Simulation summary

At the DFT (r2SCAN) level, La2Ag4GaAl3 (P-4m2) shows a Ga 4s orbital occupancy per atom of 1.2, an occupied Ga 4s band centre relative to EF of -6.35 eV, a Ga 4p orbital occupancy per atom of 2.4, an occupied Ga 4p band centre relative to EF of -2.60 eV, an Al 3p orbital occupancy per atom of 2.4 and an occupied Al 3p band centre relative to EF of -2.28 eV.
At the r2SCAN+U level, Gd2CuSe4O12 (P21/c) shows a Gd 5d orbital occupancy per atom of 1.1, an occupied Gd 5d band center relative to the valence band maximum of -3.38 eV, a Gd 4f orbital occupancy per atom of 7.1, an occupied Gd 4f band center relative to the valence band maximum of -3.00 eV, a Cu 3d orbital occupancy per atom of 9.2 and an occupied Cu 3d band center relative to the valence band maximum of -3.45 eV.
According to r2SCAN+rVV10, PbSrCs2Cl6 (Fm-3m) has a Cs 5p orbital occupancy per atom of 6.0, an occupied Cs 5p band center relative to the valence band maximum of -7.07 eV, a Pb 6s orbital occupancy per atom of 2.0, an occupied Pb 6s band center relative to the valence band maximum of -5.50 eV, a Pb 6p orbital occupancy per atom of 1.3 and a Cl 3p orbital occupancy per atom of 5.7.
At the DFT (r2SCAN) level, InAu5K3 (Imma) shows an In 5p orbital occupancy per atom of 2.4 and an occupied In 5p band centre relative to EF of -1.99 eV.
According to r2SCAN+rVV10, N4H14S2O8 (P-1) has a N 2p orbital occupancy per atom of 4.0, an occupied N 2p band center relative to the valence band maximum of -7.08 eV, a H 1s orbital occupancy per atom of 0.5, an occupied H 1s band center relative to the valence band maximum of -7.20 eV, a S 3p orbital occupancy per atom of 1.2 and an occupied S 3p band center relative to the valence band maximum of -5.61 eV.
According to DFT (r2SCAN), InPtRuSc (F-43m) has a Sc 3d orbital occupancy per atom of 1.8, an occupied Sc 3d band centre relative to EF of -2.84 eV, a Ru 4d orbital occupancy per atom of 7.6, an occupied Ru 4d band centre relative to EF of -2.06 eV, a Pt 5d orbital occupancy per atom of 8.9 and an occupied Pt 5d band centre relative to EF of -4.10 eV.
According to DFT (r2SCAN), La2RuRh4B4 (Fmmm) has a La 5d orbital occupancy per atom of 2.0, an occupied La 5d band centre relative to EF of -3.04 eV, a La 4f orbital occupancy per atom of 0.2, an occupied La 4f band centre relative to EF of -2.19 eV, a Ru 4d orbital occupancy per atom of 7.2 and an occupied Ru 4d band centre relative to EF of -2.61 eV.
According to DFT (r2SCAN), AlZn5Sr2 (Cmcm) has a Zn 3d orbital occupancy per atom of 10, an occupied Zn 3d band centre relative to EF of -7.34 eV, an Al 3p orbital occupancy per atom of 3.3 and an occupied Al 3p band centre relative to EF of -1.59 eV.
At the DFT (r2SCAN) level, Al6RhBa (P4/mmm) shows a Ba 5p orbital occupancy per atom of 5.9, an occupied Ba 5p band centre relative to EF of -13.14 eV, a Rh 4d orbital occupancy per atom of 8.6, an occupied Rh 4d band centre relative to EF of -2.73 eV, an Al 3p orbital occupancy per atom of 2.2 and an occupied Al 3p band centre relative to EF of -2.86 eV.
According to DFT (r2SCAN), Mn2ScYSi2 (P4mm) has a Si 3p orbital occupancy per atom of 3.4 and an occupied Si 3p band centre relative to EF of -2.88 eV.
According to DFT (r2SCAN), VTi5C3 (C2/m) has a Ti 3d orbital occupancy per atom of 2.8, an occupied Ti 3d band centre relative to EF of -1.92 eV, a V 3d orbital occupancy per atom of 3.8, an occupied V 3d band centre relative to EF of -1.82 eV, a C 2p orbital occupancy per atom of 3.4 and an occupied C 2p band centre relative to EF of -3.52 eV.
According to DFT (r2SCAN), ZnPt2Y (R-3m) has an Y 4d orbital occupancy per atom of 2.0, an occupied Y 4d band centre relative to EF of -2.88 eV, a Pt 5d orbital occupancy per atom of 9.2, an occupied Pt 5d band centre relative to EF of -3.15 eV, a Zn 3d orbital occupancy per atom of 10 and an occupied Zn 3d band centre relative to EF of -7.31 eV.
According to DFT (r2SCAN), Nb2Ru5B2Sb (P4/mbm) has a Sb 5s orbital occupancy per atom of 1.3, an occupied Sb 5s band centre relative to EF of -11.58 eV, a Sb 5p orbital occupancy per atom of 3.1 and an occupied Sb 5p band centre relative to EF of -5.45 eV.
At the DFT (r2SCAN) level, Mg7Sn (P-6m2) shows a Sn 5s orbital occupancy per atom of 1.9, an occupied Sn 5s band centre relative to EF of -7.52 eV, a Sn 5p orbital occupancy per atom of 4.1 and an occupied Sn 5p band centre relative to EF of -2.99 eV.
At the DFT (r2SCAN) level, La3BC2F2 (Pnma) shows a C 2p orbital occupancy per atom of 3.0, an occupied C 2p band centre relative to EF of -2.91 eV, a F 2p orbital occupancy per atom of 5.5 and an occupied F 2p band centre relative to EF of -7.47 eV.
At the r2SCAN+rVV10 level, Na2USnTe4 (P2/m) shows a U 6d orbital occupancy per atom of 2.4, a U 5f orbital occupancy per atom of 2.9, an occupied U 5f band center relative to the valence band maximum of -0.90 eV, a Sn 5s orbital occupancy per atom of 1.9, an occupied Sn 5s band center relative to the valence band maximum of -5.62 eV and a Sn 5p orbital occupancy per atom of 1.9.
At the DFT (r2SCAN) level, Ga2La3 (P4/mbm) shows a Ga 4p orbital occupancy per atom of 2.2 and an occupied Ga 4p band centre relative to EF of -1.24 eV.
According to r2SCAN+rVV10, BiY4As2 (Cmcm) has an Y 4d orbital occupancy per atom of 2.0, a Bi 6s orbital occupancy per atom of 1.6, an occupied Bi 6s band centre relative to EF of -11.24 eV, a Bi 6p orbital occupancy per atom of 3.9, an occupied Bi 6p band centre relative to EF of -2.78 eV and an As 4s orbital occupancy per atom of 1.5.
At the r2SCAN+rVV10 level, C14H4N2O8Zn2 (P42/mnm) shows a N 2p orbital occupancy per atom of 3.6, an occupied N 2p band center relative to the valence band maximum of -4.60 eV, a H 1s orbital occupancy per atom of 0.7 and an occupied H 1s band center relative to the valence band maximum of -6.02 eV.
According to DFT (r2SCAN), Al3NbSc6 (P21/m) has a Sc 3d orbital occupancy per atom of 1.9, an occupied Sc 3d band centre relative to EF of -1.28 eV, a Nb 4d orbital occupancy per atom of 4.4, an occupied Nb 4d band centre relative to EF of -1.41 eV, an Al 3p orbital occupancy per atom of 2.6 and an occupied Al 3p band centre relative to EF of -2.14 eV.
At the DFT (r2SCAN) level, La8C8Cl5 (P21/c) shows a Cl 3p orbital occupancy per atom of 5.4 and an occupied Cl 3p band centre relative to EF of -6.05 eV.
At the DFT (r2SCAN) level, Nb3MnS6 (P6322) shows a Mn 3d orbital occupancy per atom of 5.3, an occupied Mn 3d band centre relative to EF of -3.27 eV, a Nb 4d orbital occupancy per atom of 4.1, a S 3p orbital occupancy per atom of 4.5 and an occupied S 3p band centre relative to EF of -3.82 eV.
According to r2SCAN+U, Ba2FeTeO6 (C2/m) has a Te 5p orbital occupancy per atom of 1.2, an occupied Te 5p band center relative to the valence band maximum of -6.72 eV, an O 2p orbital occupancy per atom of 5.1 and an occupied O 2p band center relative to the valence band maximum of -3.61 eV.
At the r2SCAN+U+rVV10 level, V3ICl7 (P3m1) shows a V 3d orbital occupancy per atom of 3.5, an occupied V 3d band centre relative to EF of -2.33 eV, an I 5p orbital occupancy per atom of 5.2, an occupied I 5p band centre relative to EF of -2.84 eV, a Cl 3p orbital occupancy per atom of 5.4 and an occupied Cl 3p band centre relative to EF of -3.84 eV.